ZrN [Fm-3m, no. 225], zinc at the zirconium position by RPBE on r2SCAN geometries (remark: not checked against measurements) => E_sol(Zn), μ_Zn = E_bulk(Zn), μ_Zr = E_bulk(Zr) 3.64 eV
Sc2O3 with an amorphous structure, reaction Sc-O + H2O → Sc-OH + H-O of one molecule with one Sc-O bond, at one 2.11 Å bond picked for a low transition state and for a low product, with the attacked Sc bonded to 6 O, and the leaving O to 4 Sc at angles of 101°, 104° and 113° to the bond by transition-state theory on r2SCAN+rVV10 (remark: not checked against measurements; a learned potential made the glass; the attacked bond doesn't fully break; no tunnelling or back reaction) => log10 of the frequency factor in s⁻¹ at 25 °C, zero-point term included 13.8, log10 of the frequency factor in s⁻¹ at 400 °C, zero-point term included 13.4, log10 of the frequency factor in s⁻¹ at 900 °C, zero-point term included 13.4
Pca21-phase HfO2 doped with 6.25% La and 6.25% Al (cation-site basis) and containing 3.12% compensating O vacancies (O-site basis), stress-free, one quasi-random Hf28La2Al2O62 cell, single domain, axis 1 the long one and 3 along the polarization as counted from fluorite by LDA (remark: not checked against measurements; the polar phase is strongly distorted) => elastic constant C44 64 GPa, elastic constant C55 59 GPa, elastic constant C66 84 GPa
bare W(110), surface W atom (bonded to 10 W, and to P of the adsorbate; level with the adsorbate-free surface's top heavy atom; one of 2 alike) beside reacted PH3 (split into HP (on W) and 2 × H (on W)), coverage 0.88 per nm² by r2SCAN on r2SCAN+rVV10 geometries (remark: other products may be lower) => Bader charge on W in the ground state 0.11 e, q_Bader(W) with the core hole (hole charge included) -0.49 e, CLS_max − CLS_min for W 4f7/2 over like atoms (initial state) 0.23 eV
the gas-phase reaction Al(OAc)3 → Al(OAc)2 + OAc by a collision-limit estimate on ωB97M(2)//PBE0-D3(BJ) (remark: not checked against measurements) => log₁₀ of the upper-bound high-pressure-limit rate coefficient in s⁻¹ at 200 °C -44.1, log₁₀ of the upper-bound high-pressure-limit rate coefficient in s⁻¹ at 300 °C -32.9, log₁₀ of the upper-bound high-pressure-limit rate coefficient in s⁻¹ at 400 °C -25.0
Re3B [Cmcm, no. 63] by LAK (remark: not checked against measurements; the lattice has imaginary phonons at 295 K in one or more functionals) => ballistic-limit conductance per cross-sectional area, current crossing the (001) plane 0.843 ×10¹⁵ S/m², ballistic-limit conductance per cross-sectional area, current crossing the (100) plane 0.912 ×10¹⁵ S/m², ballistic-limit conductance per cross-sectional area, current crossing the (010) plane 0.518 ×10¹⁵ S/m², ballistic-limit conductance per cross-sectional area, current crossing the (110) plane 0.889 ×10¹⁵ S/m², ballistic-limit conductance per cross-sectional area, current crossing the (101) plane 0.927 ×10¹⁵ S/m², ballistic-limit conductance per cross-sectional area, current crossing the (011) plane 0.772 ×10¹⁵ S/m²
the reaction SiCl4* → SiCl3* + Cl* on Mo(110) by harmonic transition-state theory on r2SCAN+rVV10//rev-vdW-DF2 (remark: the same calculation in rev-vdW-DF2 missed its lab check on barriers; the saddle is mainly another motion than the bond's breaking; further bonds break past the saddle) => log10(k1/s⁻¹), forward step, T = 200 °C 11.9, log10(k1/s⁻¹), forward step, T = 300 °C 12.0, log10(k1/s⁻¹), forward step, T = 400 °C 12.0, log10 of the reverse rate coefficient in s⁻¹ per surface site at 300 °C, for unit coverages of the reacting species -13.4, log10 of the reaction probability per incident gas molecule at 300 °C 0.0
zincblende Si0.5Ge0.5, manganese interstitial defect, an ordered alloy, net spin 4 μB at charge +1 and 3 μB at charge 0 by HSE06 (remark: the spin is unsure; such barriers missed their lab check, and real ones can be far lower) => non-radiative electron-capture barrier by Marcus theory, starting from charge state +1 0.00 eV, activation barrier for capture of a hole at charge 0, Marcus model 2.39 eV
gaseous IrHCl⁻, triplet, anion of: chlorohydridoiridium by r2SCAN-D4//ωB97X-D3(BJ) (remark: the singlet is spin-contaminated, so the true gap is probably about twice this) => relative electronic energy of the singlet (triplet = 0) 0.42 eV
Al-terminated C2/m CuAl(001) with one adsorbed O atom per cell, cut with its top layer 0.22 Å above the next (Al) layer, termination variant 1, 146 Å² surface cell, cell with β = 125° by r2SCAN (remark: not checked against measurements; the bare face reconstructs in this cell; includes a change of the whole surface's reconstruction) => k∥-conserving fraction of electron reflection 0.39, electron interband reflection coefficient 0.53
adsorbed Al(C2H5)2Cl on Al/Ni-terminated NiAl(110) by RPBE//rev-vdW-DF2 (remark: the same calculation in rev-vdW-DF2 missed its lab check) => adsorption energy ΔE_ads (exothermic negative) -0.23 eV, formation energy w.r.t. Al(s) + CH4(g) + HCl(g) + H2(g) 1.90 eV
SiO2 with an amorphous structure, reaction Si-O + HBr → Si-Br + H-O of one molecule with one Si-O bond, at one 1.6 Å bond picked as typical, with the attacked Si bonded to 4 O, and the leaving O to 2 Si at an angle of 165° to the bond by transition-state theory on r2SCAN+rVV10 (remark: not checked against measurements; a learned potential made the glass; the attacked bond doesn't fully break; no tunnelling or back reaction) => log10 of the frequency factor in s⁻¹ at 900 °C, zero-point term included 11.7
CoSi2(111) without adsorbates, its outer trilayer consisting of one Co plane between two Si planes, surface Si atom (bonded to 3 Co and Si, and to N of the adsorbate; 0.1 Å above the adsorbate-free surface's top heavy atom) beside reacted SiH2(NEt2)2 (split into C8H21N2Si (on Co and Si) and H (on Co)), coverage 0.91 per nm² by RPBE ΔSCF on r2SCAN+rVV10 geometries (remark: its lab check passed, but had no case like this; other products may be lower) => binding energy Eb of the silicon 2p3/2 level with respect to the Fermi energy after calibration to one experimental line 99.57 eV, Si 2p3/2 binding energy shift relative to the substrate peak 0.07 eV
RhAl(110) slab with Al/Rh termination carrying adsorbed Al(N(CH3)2)F2 by RPBE//rev-vdW-DF2 (remark: the same calculation in rev-vdW-DF2 missed its lab check) => adsorption energy ΔE_ads (exothermic negative) -1.25 eV, formation energy with Al(s), CH4(g), NH3(g), HF(g) and H2(g) as reference species -1.65 eV
the gas-phase reaction Rh(MeCp)(chd) → Rh(cyclo[CH2CHCHCHCHCH]) + MeCpH, MeCpH: 1-methylcyclopentadiene, chd: 1,3-cyclohexadiene by transition-state theory on PBE0-D3(BJ) with Lindemann falloff (remark: the same calculation in ωB97M-V missed its lab check on main-group rates; the saddle lies below the separated products; a ground state's spin is unsure) => log10 of the rate constant in s⁻¹ at 300 °C in 100 Pa of N2 -12.4
gas-phase reaction [ZnMe2]2 → 2 ZnMe2 by PBE0-D3(BJ) (remark: not checked against measurements; the dimer is a loose pair) => dissociation enthalpy (T = 298 K) 9.6 kJ mol⁻¹, molar reaction entropy Δ_rS_m at 298 K and 1 bar 118 J/(mol K)
adsorbate-free Al(111), Mo atom (in F5Mo; bonded to 5 F, and to Al of the surface) of the adsorbed product of the step MoF6 → MoF5* + F*, coverage 0.91 per nm² by r2SCAN+rVV10 (remark: the product may have lower forms) => shortest Mo-F bond distance 1.90 Å, maximum Mo–F bond length 2.17 Å, Mo–Al bond length to the surface 2.68 Å, vertical position with respect to the top non-H surface atom prior to adsorption 2.3 Å
gas-phase dissociative ionization e⁻ + Ge(allyl)2 → Ge(allyl)⁺ + allyl + 2 e⁻ by r2SCAN-D4//ωB97X-D3(BJ) (remark: not checked against measurements) => thermochemical onset at 0 K 8.55 eV
Hf(NMe2)4 adsorbed on a free sheet of graphene, coverage 0.77 per nm², intact by r2SCAN+rVV10 (remark: not checked against measurements) => adsorbate binding energy Eb (more negative = stronger binding) -0.68 eV
gaseous AlCl(OH)2⁺, doublet, cation of: chlorodihydroxoaluminium by ωB97X-D3(BJ) => lowest Hirshfeld fragment spin population of a hydroxo (OH) ligand 0.00, maximum spin population on an individual hydroxide ligand from Hirshfeld analysis 0.48
gaseous RuCl2, name: ruthenium dichloride by ωB97X-D3(BJ) => ZPVE 0.057 eV
amorphous In-Zn oxide (In:Zn = 5:1), In atom (neighbours O at 2.10, 2.13, 2.25, 2.32 and 2.38 Å; nearest metal In at 3.32 Å; 4.0 Å from the defect) at an O vacancy (charge +2; the missing O was bonded to 4 In; nearest metals In at 2.1 Å, In at 2.2 Å, In at 2.3 Å, In at 2.3 Å and In at 3.4 Å) by LAK ΔSCF on r2SCAN geometries (remark: not checked against measurements; a learned potential made the glass; includes a lasting rearrangement of the glass; without the cell's charged background, about 0.2 eV higher per unit of positive charge) => EB(In 3d) − ⟨EB(In 3d, defect-free film)⟩ 0.61 eV
Dy2O3 [Ia-3], In on Dy's site, on the 8a site with 6 O neighbours at a mean 2.28 Å by r2SCAN (remark: this charge state isn't settled) => shortest In–O bond length, q = +1 2.18 Å, off-centre displacement of the In atom at charge +1 0.10 Å
bare TiN(100) slab, reaction TiCl4 → TiCl3* + Cl* at a full inhibitor layer of acetic acid (bound by AcOH → C2H3O2* + ½ H2; 5.6 per nm²), less one molecule per cell,, 1.78 nm² cell by optB88-vdW//r2SCAN+rVV10 (remark: not checked against measurements; from a constrained structure, not a true saddle) => ETS relative to the separated reactants -1.19 eV, transition-state energy relative to the adsorbed state 0.51 eV, ΔETS = ETS(with inhibitor) − ETS(without inhibitor), best site on each surface 1.61 eV